crystal  symmetry  case  functional  remark  result
cubic ordered In0.75Al0.25As  P-43m  Pd incorporated on the In sublattice, alloy with ordered site occupancies  r2SCAN+rVV10  this charge state isn't settled  Bader charge on Pd for defect charge state q = +1 -0.07 e; Bader charge on Pd for defect charge state q = -1 -0.11 e
orthorhombic ordered Mg0.5Zn0.5O  Pmc2_1  Pd in an interstitial position, alloy with ordered site occupancies  r2SCAN  this charge state isn't settled  Bader charge on Pd for defect charge state q = +2 0.80 e
greenockite (cadmium sulphide)  -  Pd in an interstitial position  r2SCAN+rVV10  -  Bader charge on Pd for defect charge state q = +2 0.52 e; Bader charge on Pd for defect charge state q = +1 0.12 e; Bader charge on Pd for defect charge state q = 0 -0.11 e